## wurtzite gallium nitride(10$\bar{1}$0) surface (P6$_3$mc), 8.4 Å film
PBEsol results
remark: doubtful: it includes the strain energy of another functional's geometry
surface formation energy: 1.68 J/m2